Calculated properties

Compound; Space group; Case; lab value; Functional; Remark; Result
Mg3Pt2Al; Fd-3m, cubic; gold-for-platinum substitution (Au_Pt), 1/8 substitution; -; revTPSS; doubtful: it includes the strain energy of another functional's geometry; energy of substitution 0.9 eV
CdZn2S2Se; I-4m2, tetragonal; (100) surface, 4.0 Å slab; -; DFT (LDA); -; valence band maximum below the vacuum level 5.9 eV
thenardite (sodium sulphate); Fddd, orthorhombic; -; a = 5.86 Å (oF56, on the paper's own axes); DFT (PBE); -; "cell length a 5.954 angstrom; b lattice parameter 9.991 angstrom; c lattice constant 12.52 angstrom"
bcc Fe; Im-3m; (110) surface, 8.0 Å film; -; DFT (PBE); -; "average nearest-neighbor distance 2.447 angstrom; separation of the film's two opposite outermost atomic planes 6.027 angstrom; min. internuclear distance 2.447 angstrom"
TiAs; P63/mmc; (11-20) surface, 9.1 Å film; -; r²SCAN+rVV10; -; electronic density of states near the Fermi level (within about 0.2 eV) 0.740 states/eV per atom
ordered Zn0.25Cd0.75O; Pm-3m, cubic; -; -; DFT (PBEsol); -; "electronic density of states near the Fermi level (within about 0.4 eV) 0.221 states/eV per atom; shear modulus (VRH average) 51.11 GPa; E_VRH 137.9 GPa; ν_VRH 0.349; longitudinal wave speed cL in a polycrystal 5.279 km/s; S-wave velocity of the polycrystalline material 2.541 km/s"
1T-hafnium disulphide; -; atomically thin sheet, 1-layer-thick film; -; DFT (LDA); -; electron affinity χ 5.6 eV
ordered Mg0.25Cd0.25Hg0.25Zn0.25Te; C2, monoclinic; -; -; PET-OMat-S+D3(BJ) (machine-learned potential); -; ΔH_mix relative to Cd2HgZnTe4 (I-4) and Mg2HgZnTe4 (I-4) 0.352 meV per atom
Mg2BiSb3O12; Cmm2, orthorhombic; -; -; DFT (r2SCAN); -; E_f -1.8 eV per atom
ScGe2SbTe5; P3m1, trigonal; hafnium-for-scandium substitution (Hf_Sc), 1/4 substitution; -; rev-vdW-DF2; -; energy of substitution 1.4 eV
SnPtS2Se2; Pm; neutral Pt-on-S antisite (next to 1 Pt and 2 Sn), 24-atom cell; -; r²SCAN+rVV10; -; "mean outward relaxation of the nearest neighbours around the defect -0.135 angstrom; largest displacement of a host atom 0.682 angstrom"
orthorhombic palladium monosilicide; -; (010) surface, 3.5 Å slab; -; DFT (PBEsol); -; surface energy per unit area 1.6 J/m²
ordered WS1.5Se0.5; P3m1, trigonal; neutral tungsten monovacancy (V_W) (next to 3 S and 3 Se), 24-atom cell, μi = μi(pure element); -; DFT (PBE); doubtful: it includes the strain energy of another functional's geometry; E_f 5.1 eV
manganese disulfide (MnS2); Pa-3, cubic; -; -; DFT (PBE); -; total magnetic moment per atom 0.3 μB per atom
tin(II) sulfide (SnS); Pnma, orthorhombic; (110) surface, 5.6 Å slab; -; PET-OMAD-S (machine-learned potential); -; surface energy per unit area 0.5 J/m²
ZrTiLi2; Imma; -; -; DFT (PBEsol); -; mean nearest-neighbour (NN) distance of titanium for a coordination number of 12 3.009 angstrom
CaCrF4; I4/mcm, tetragonal; chlorine-for-fluorine substitution (Cl_F), 1/16 substitution; -; DFT (r2SCAN); -; energy of substitution 2.9 eV
TaWSe4; P-3m1, trigonal; -; -; r²SCAN+D3(BJ); -; "cell length a 3.376 angstrom; c lattice constant 25.96 angstrom"
B6As; R-3m; neutral As vacancy, 56-atom cell, As-rich; -; MACE-MPA-0+D3(BJ) (machine-learned potential); -; E_f 4.4 eV
PbSiC2; R3m, rhombohedral; (11-20) surface, 5.1 Å slab; -; PBEsol+D3(BJ); -; work function φ 4.8 eV
Li2GaAlO4; C2221; Si substituting for Ga, 1 in 4; -; DFT (PBE); -; "cell length a 7.480 angstrom; b lattice parameter 7.512 angstrom; c lattice constant 6.381 angstrom; mean dopant–neighbour distance over the 4 closest atoms 1.665 angstrom; lattice volume change on a per-atom basis 0.347 %"
ordered Ti0.5Zr0.5O2; Cmmm, orthorhombic; -; -; DFT (PBE); -; volume per atom 12 Å³/atom
silicon (Si); -; (111) surface, 9.4 Å layer with hydrogen surface passivation; -; revPBE; -; electron affinity χ 3.6 eV
HgPb2SnS4; P2/m, monoclinic; -; -; DFT (PBEsol); -; "mass per unit volume 7.540 g cm⁻³; average nearest-neighbor distance 2.834 angstrom; cell length a 7.030 angstrom; b lattice parameter 4.065 angstrom; c lattice constant 7.070 angstrom; conventional unit-cell parameter β 110.0 deg"
4H-silicon carbide; -; antimony-for-silicon substitution (Sb_Si) (site 2 of 2), +1.2% (0001) epitaxial strain, dopant fraction 1/16; -; RPBE; doubtful: it includes the strain energy of another functional's geometry; energy of substitution 4.8 eV
MnB2; P6/mmm; Mo substituting for Mn, 1 in 8; -; MACE-MPA-0 (machine-learned potential); -; energy of substitution 0.3 eV
scandium (Sc); Fm-3m, cubic; -; -; SCAN; -; "electronic density of states near the Fermi level (within about 0.2 eV) 1.947 states/eV per atom; average vF 2.778 10⁵ m/s"
ordered Cd0.5Zn0.5Al0.5Ga1.5O4; Cm, monoclinic; -; -; DFT (PBE); doubtful; harmonic mean of the directional hole effective masses 1.643 m_0
zinc telluride (ZnTe); I-4m2, tetragonal; +1.2% biaxial strain in the (001) plane; -; DFT (PBE); -; "cell length a 4.423 angstrom; c lattice constant 6.064 angstrom"
ordered Sn0.25Ge0.75S1.5Se0.5; P1, triclinic; -; -; r²SCAN+D3(BJ); doubtful; harmonic mean of the directional hole effective masses 0.668 m_0
ordered Ba0.5Ca0.5MoO4; I-4, tetragonal; -; -; PET-OMat-S (machine-learned potential); -; volume per atom 15 Å³/atom
MoFePtNi; P4mm; -; -; DFT (PBE); -; volume per atom 14 Å³/atom